Calculations on the Σ33 (714)/[11-2] symmetric tilt boundary of bcc-Ta with RPBE (remark: the same calculation in r2SCAN missed its lab check; may depend on the cell's size) yield a σ_GB (grain boundary energy) of 1.304 J/m^2. Calculations on the (40-41)[1-210] symmetric tilt grain boundary in hcp Ru with GGA-PBEsol (remark: the same calculation in r2SCAN missed its lab check) yield a σ_GB (grain boundary energy) of 1.888 J/m^2. Calculations on the Σ11 (113)[1-10] symmetric tilt grain boundary in rock-salt MgO with r2SCAN meta-GGA (remark: not checked against measurements) yield a σ_GB (grain boundary energy) of 2.734 J/m^2 and a V_exc/A of 1.11 Å. With GGA-PBEsol, we obtain for the asymmetric 46.4° grain boundary (12 -11 5)/(16 -3 -5) (Σ29) in fcc Al (remark: not checked against measurements; a lower structure may exist; sensitive to the k-points) a grain boundary formation energy of 0.53 J/m^2. Calculations on the Σ17 (334)[1-10] symmetric tilt grain boundary in fcc Ir with GGA-PBEsol (remark: the same calculation in r2SCAN missed its lab check) yield a σ_GB (grain boundary energy) of 1.528 J/m^2. Calculations on a (101) twinning interface in monoclinic HfO2 with GGA-PBEsol (remark: not checked against measurements) yield a σ_GB (grain boundary energy) of 0.603 J/m^2. Calculations on the Σ37 (743)[-111] symmetric tilt grain boundary in fcc Rh with RPBE (remark: the same calculation in r2SCAN missed its lab check) yield a σ_GB (grain boundary energy) of 1.248 J/m^2. With r2SCAN meta-GGA, we obtain for the Σ25 (430)[001] symmetric tilt grain boundary in fcc Ag (remark: this method missed its lab check) a grain boundary formation energy of 0.422 J/m^2 and an excess volume divided by interface area, δV of 0.19 Å. With r2SCAN meta-GGA, we obtain for the Σ43 (335)[1-10] symmetric tilt grain boundary in bcc Mo (remark: this method missed its lab check) a grain boundary formation energy of 1.64 J/m^2 and an excess volume divided by interface area, δV of 0.12 Å. Calculations on the Σ13 (320) twin boundary in B20 CoSi with RPBE (remark: not checked against measurements) yield a σ_GB (grain boundary energy) of 1.250 J/m^2. With GGA-PBEsol, we obtain for the Σ = 19 (331)[1-10] symmetrical tilt boundary in CsCl-type RhAl (remark: not checked against measurements) a σ_GB (grain boundary energy) of 1.669 J/m^2. With RPBE, we obtain for the Σ11 (441)/(-2-25)[1-10] asymmetric tilt grain boundary in CsCl-type NiAl (remark: not checked against measurements) a σ_GB (grain boundary energy) of 0.882 J/m^2. With RPBE, we obtain for the Σ51 (117)[1-10] symmetric tilt grain boundary in bcc W (remark: the same calculation in r2SCAN missed its lab check) a σ_GB (grain boundary energy) of 2.407 J/m^2. With RPBE, we obtain for the Σ51 (117)[1-10] symmetric tilt grain boundary in CsCl-type RuAl (remark: not checked against measurements) a σ_GB (grain boundary energy) of 1.388 J/m^2. Calculations on the Σ7 (321)[-111] symmetric tilt grain boundary in fcc Cu with GGA-PBEsol (remark: the same calculation in r2SCAN missed its lab check) yield a σ_GB (grain boundary energy) of 0.993 J/m^2. Calculations on the (21-32) twin boundary of HCP Re with r2SCAN meta-GGA (remark: this method missed its lab check) yield a grain boundary formation energy of 1.503 J/m^2 and an excess volume divided by interface area, δV of 0.21 Å. With HSE06 hybrid DFT, we obtain for a (-211) twinning interface in monoclinic ZrO2 (remark: not checked against measurements; a lower structure may exist) a σ_GB (grain boundary energy) of 1.355 J/m^2. With RPBE, we obtain for the Σ15 (5-12)[11-2] symmetric tilt grain boundary in fluorite CoSi2 (remark: not checked against measurements; may include another fault beside the boundary; a lower structure may exist) a σ_GB (grain boundary energy) of 1.176 J/m^2. Calculations on the Σ3 (22-1)/(001)[1-10] asymmetric tilt grain boundary in fcc Au with RPBE (remark: the same calculation in r2SCAN missed its lab check) yield a σ_GB (grain boundary energy) of 0.218 J/m^2. With r2SCAN meta-GGA, we obtain for the Σ53 (720)[001] symmetric tilt grain boundary in diamond-cubic Si (remark: not checked against measurements) a σ_GB (grain boundary energy) of 0.620 J/m^2 and a V_exc/A of 0.11 Å. With RPA, we obtain for the Σ27 (115)[1-10] symmetric tilt grain boundary in diamond-cubic C (remark: not checked against measurements; a coarse k-mesh; a lower structure may exist) a σ_GB (grain boundary energy) of 2.812 J/m^2. With RPBE, we obtain for the 95-degree asymmetric boundary joining the (-1 -1 0) and (-1 0 1) faces of two FeB-type TiSi grains (remark: not checked against measurements; may depend on the cell's size) a grain boundary formation energy of 1.42 J/m^2. With r2SCAN meta-GGA, we obtain for the C11b WSi2 (-9 3 4)/(-5 -1 20) 60° asymmetric grain boundary (remark: not checked against measurements) a grain boundary formation energy of 1.66 J/m^2. Calculations on the (11-23) twin boundary in corundum Al2O3 with r2SCAN meta-GGA (remark: not checked against measurements) yield a σ_GB (grain boundary energy) of 1.555 J/m^2 and a V_exc/A of 0.17 Å.